DFT results

Q: What does PET-OMAD-S (machine-learned potential) give for a freestanding sheet of BiSbTe₃?
A: The average in-plane Young's modulus Y2D is 39.24 N/m.

Task: estimate the DFT-LDA result for a sheet of PtS2.
Answer: average in-plane Young's modulus Y2D 82.90 N/m

Task: estimate the MACE-MPA-0 (machine-learned potential) result for a freestanding sheet of GeSb₂SeTe₃.
Answer: average in-plane Young's modulus Y2D 58.12 N/m

Q: What does DFT (PBEsol) give for a freestanding sheet of GaN?
A: The average in-plane Young's modulus Y2D is 112.8 N/m.

Task: estimate the DFT-LDA result for a freestanding sheet of Al₂SeS.
Answer: average in-plane Young's modulus Y2D 78.26 N/m

Task: estimate the DFT (PBEsol) result for a freestanding sheet of InGaSSe.
Answer: average in-plane Young's modulus Y2D 59.45 N/m

Task: estimate the Stillinger-Weber (force field) result for a freestanding sheet of MoSe₂.
Answer: average in-plane Young's modulus Y2D 103.2 N/m

Task: estimate the optB88-vdW result for a freestanding sheet of CdSe.
Answer: average in-plane Young's modulus Y2D 21.38 N/m

Task: estimate the DFT (PBEsol) result for a freestanding sheet of Pb₂SSe (remark: doubtful).
Answer: average in-plane Young's modulus Y2D 44.79 N/m

Q: What does r2SCAN meta-GGA give for a freestanding sheet of AuI (remark: doubtful: it relaxed to a cell whose proportions differ from the given one's by over 8%)?
A: The average in-plane Young's modulus Y2D is 9.18 N/m.

Task: estimate the r2SCAN meta-GGA result for a freestanding sheet of SnSSe.
Answer: average in-plane Young's modulus Y2D 68.74 N/m

Task: estimate the DFT (PBEsol) result for a sheet of PbSe.
Answer: average in-plane Young's modulus Y2D 53.02 N/m

Q: What does PET-OMat-S (machine-learned potential) give for a freestanding sheet of Cs₂O?
A: The average in-plane Young's modulus Y2D is 11.05 N/m.

Task: estimate the DFT (PBEsol) result for a freestanding sheet of AlOCl.
Answer: average in-plane Young's modulus Y2D 156.9 N/m

Task: estimate the PET-OMat-S (machine-learned potential) result for a freestanding sheet of NbTe₂.
Answer: average in-plane Young's modulus Y2D 28.96 N/m

Task: estimate the Stillinger-Weber (force field) result for a sheet of MoTe2.
Answer: average in-plane Young's modulus Y2D 80.37 N/m

Q: What does PBE+D3(BJ) give for a freestanding sheet of WS₂?
A: The average in-plane Young's modulus Y2D is 145.9 N/m.

Task: estimate the r2SCAN+SOC result for a freestanding sheet of InGaSe₂.
Answer: average in-plane Young's modulus Y2D 62.35 N/m

Q: What does DFT (PBEsol) give for a freestanding sheet of HgZnBr₄?
A: The average in-plane Young's modulus Y2D is 20.17 N/m.

Task: estimate the DFT-LDA result for a freestanding sheet of HfSSe.
Answer: average in-plane Young's modulus Y2D 79.15 N/m

Task: estimate the PBE+D4 result for a freestanding sheet of Sb₂S₃.
Answer: average in-plane Young's modulus Y2D 74.21 N/m

Q: What does DFT (PBEsol) give for a freestanding sheet of TiSeTe (remark: doubtful: differences from other cells or methods may come from unequal k-meshes, smearings or other settings)?
A: The average in-plane Young's modulus Y2D is 50.03 N/m.

Task: estimate the CHGNet 0.3.0 (machine-learned potential) result for a freestanding sheet of WTe₂.
Answer: average in-plane Young's modulus Y2D 32.96 N/m

Task: estimate the SevenNet-0 (machine-learned potential) result for a freestanding sheet of VSe₂.
Answer: average in-plane Young's modulus Y2D 32.21 N/m

Q: What does PET-MAD-S 1.6 (machine-learned potential) give for a freestanding sheet of SnGeSe₄?
A: The average in-plane Young's modulus Y2D is 51.70 N/m.

Task: estimate the r2SCAN meta-GGA result for a freestanding sheet of AgBr.
Answer: average in-plane Young's modulus Y2D 8.17 N/m

Q: What does DFT (PBE) give for a sheet of HfS2?
A: The average in-plane Young's modulus Y2D is 77.64 N/m.

Q: What does DFT (PBE) give for a freestanding sheet of Sb₄SSe₂Te₃?
A: The average in-plane Young's modulus Y2D is 61.71 N/m.

Q: What does RPBE+D3 give for a freestanding sheet of AlBP₂?
A: The average in-plane Young's modulus Y2D is 82.13 N/m.

Task: estimate the PET-OMAD-S (machine-learned potential) result for a sheet of Ga3P2N.
Answer: average in-plane Young's modulus Y2D 74.02 N/m

Q: What does r2SCAN meta-GGA give for a freestanding sheet of RbF?
A: The average in-plane Young's modulus Y2D is 30.54 N/m.

Q: What does SevenNet-0 (machine-learned potential) give for a freestanding sheet of InS?
A: The average in-plane Young's modulus Y2D is 48.62 N/m.